Computed values

r2SCAN+rVV10 run on clean GaAs (110) facet, neutral Mg atom on Ga's site, 1.35 nm² cell finished: Bader charge of the Mg atom (in the top atomic layer) = 1.55 e, Bader charge of the Mg atom (in the second atomic layer) = 1.59 e, Bader charge of the Mg atom (in the third atomic layer) = 1.59 e, Bader charge of the Mg atom (in the fourth atomic layer) = 1.59 e, Bader charge of the Mg atom (in the sixth atomic layer) = 1.59 e